Computed values

Crystal	Symmetry	Case	Functional	Remark	Result
MgZnGeO<sub>4</sub>	Imma, orthorhombic	-	HSE06	-	mean electron effective mass 0.30 m_e
Tl<sub>4</sub>InP<sub>3</sub>S<sub>3</sub>	Pmm2, orthorhombic	-	r2SCAN	-	density 6.012 g/cm³; mean distance to the nearest neighbour 2.537 Å; lattice constant a 4.182 Å; lattice constant b 12.51 Å; lattice constant c 5.919 Å; mean distance from In to its 4 nearest neighbours 2.548 Å
Ta<sub>4</sub>AgPd<sub>5</sub>	Cmmm, orthorhombic	-	r2SCAN	-	formation energy -0.2 eV/atom
Ba<sub>2</sub>ZrPdO<sub>6</sub>	Fm-3m, cubic	-	PET-OMat-S+D3(BJ) (machine-learned potential)	-	longitudinal speed of sound in a polycrystal 6.305 km/s; transverse speed of sound in a polycrystal 3.631 km/s; elastic Debye temperature 499.6 K
Zn<sub>2</sub>InPN<sub>4</sub>	I-4, tetragonal	-	r2SCAN	-	density 5.976 g/cm³; mean distance to the nearest neighbour 1.816 Å; lattice constant a 4.553 Å; lattice constant c 8.916 Å; mean distance from the In site to its 4 nearest neighbours 2.124 Å
Mg<sub>2</sub>Zn<sub>2</sub>S<sub>3</sub>Te	R3m, rhombohedral	+1.5% (0001) biaxial strain	PBEsol	without LO-TO splitting	highest zone-center phonon frequency 385 cm-1
MgCN<sub>2</sub>	R-3m, rhombohedral	-1% (0001) biaxial strain	evGW@r2SCAN	-	computed smallest direct gap 7.521 eV
Cs2AuF	R-3m	-	HSE06	-	elastic Debye temperature 99.32 K